Within HSE06 hybrid DFT, B2 CsI is found to have a computed bandgap of 4.96 eV. Experiment gives CsI (Pm-3m) a band gap of 6.2 eV.

Within r2SCAN meta-GGA, Zn24Se6S17(101) surface [I-4m2, No. 119] (remark: may be polar) is found to have a specific surface energy of 0.50 J/m².

Mg5Pt6Tl(001) surface [P4/nmm, No. 129] was studied in r2SCAN meta-GGA, where its non-dissociative H2S adsorption energy with the r2SCAN functional equals -0.11 eV.

Sc5Hf2Ta3Os10(100) surface [Immm, No. 71] was studied in r2SCAN meta-GGA, where its WF equals 4.46 eV.

Ti6Ru6OsAl [R-3] was studied in r2SCAN meta-GGA, where its volume equals 14.3 Å^3/atom.

Within r2SCAN+rVV10, CsThAgPo3 [Cmcm] is found to have a volume of 38.9 Å^3/atom.

Within r2SCAN meta-GGA, Ti3AlSi5 [Cmcm] is found to have a computed bandgap of 0.00 eV.

SrIr2As2(116) surface [I4/mmm, No. 139] was studied in r2SCAN+rVV10, where its specific surface energy equals 0.98 J/m².